{"formula": "adsorbate-free β-Mo2N(001)", "case": "surface Mo atom (bonded to 3 N; 0.3 Å below the surface's top heavy atom; one of 8 alike)", "xc": "r2SCAN+rVV10", "shortest Mo–N bond [angstrom]": 1.99, "Mo-N bond length (max) [angstrom]": 2.14}
{"formula": "uncovered (0001) face of ruthenium", "case": "Mo atom (bonded to 4 N, and to 3 Ru of the surface) of intact adsorbed Mo(NMe2)4, adsorbate coverage of 0.99 per nm²", "xc": "r2SCAN+rVV10", "shortest Mo–N bond [angstrom]": 2.06, "Mo-N bond length (max) [angstrom]": 2.13, "distance from Mo to the nearest surface Ru atom [angstrom]": 2.57, "maximum Mo–Ru bond distance to the substrate [angstrom]": 2.63, "z coordinate relative to the highest non-hydrogen atom of the slab without adsorbate [angstrom]": 2.2}